DFT results

[r2SCAN on r2SCAN+rVV10 geometries] amorphous HfO2 with 6.7 F per nm², F atom (bonded to C; one of 2 alike) of intact adsorbed CHF3, coverage 0.84 per nm² (remark: one small patch, and a learned potential made the glass; the surface is metastable, as it has a lower form): Q_Bader of F (ground state) = -0.65 e, Bader charge of F with the core hole (hole charge included) = 0.09 e, extra electrons in the adsorbate's Bader volumes with the core hole relative to the ground state (overestimate of charge transfer) = 0.08, max–min spread in initial-state F 1s chemical shifts among like atoms = 0.17 eV
[r2SCAN on r2SCAN+rVV10 geometries] hydroxylated wurtzite ZnO(0001), with 5.6 bridging OH per nm², F atom (bonded to B, and to Zn of the surface; one of 2 alike) of intact adsorbed BF3, coverage 0.92 per nm² (remark: the slab has an unscreened polarization field; a bond of the surface opens): Q_Bader of F (ground state) = -0.85 e, Bader charge of F with the core hole (hole charge included) = -0.04 e, extra electrons in the adsorbate's Bader volumes with the core hole relative to the ground state (overestimate of charge transfer) = 0.16
[r2SCAN on r2SCAN+rVV10 geometries] bare (10-10) face of AlN, F atom (bonded to C; F-C 1.33 Å) of intact adsorbed octafluorocyclobutane, surface concentration Γ = 1.08 nm⁻² (remark: less sure, as electrons probably drifted into a level that the hole pulls down): Bader charge of F with the core hole (hole charge included) = 0.04 e, extra electrons in the adsorbate's Bader volumes with the core hole relative to the ground state (overestimate of charge transfer) = 0.15
[r2SCAN meta-GGA] germanium, nearest-neighbor Bi_Ge–F_i pair, at the measured lattice, charge 0, atom: F with 4 Ge at 1.94 to 2.51 Å, part of the defect: QTAIM atomic charge of F in the ground state = -0.82 e
[r2SCAN on r2SCAN+rVV10 geometries] pristine (0001) facet of β-phase Si3N4, F atom (bonded to Si of the surface; F-surface Si 1.58 Å; one of 2 alike) of the adsorbed product of the step WF5* → WF4* + F* (earlier: WF6 dissociates at its bond to F), surface concentration Γ = 0.67 nm⁻² (remark: the surface is metastable, as it has a lower form; the product may have lower forms): Q_Bader of F (ground state) = -0.84 e, Bader charge of F with the core hole (hole charge included) = -0.04 e, extra electrons in the adsorbate's Bader volumes with the core hole relative to the ground state (overestimate of charge transfer) = 0.20, max–min spread in initial-state F 1s chemical shifts among like atoms = 0.10 eV